Computed values

Calculations on an In-for-Zn substitution in ZnSiN₂ (I-42d) (1 in every 8 substituted) with DFT-r2SCAN yield a lattice parameter a of 4.499 angstrom, a lattice parameter c of 8.316 angstrom, a ⟨dNN⟩ (dopant site, 4-fold coordination) of 2.160 angstrom and a volume change per atom of 2.858 %.
With DFT-r2SCAN, we obtain for a Ta-for-vanadium substitution in NbVCu₂Ge₄ (P4mm) (1 in every 4 substituted) a lattice parameter a of 3.648 angstrom, a lattice parameter c of 8.834 angstrom, a ⟨dNN⟩ (dopant site, 12-fold coordination) of 2.795 angstrom and a volume change per atom of 1.056 %.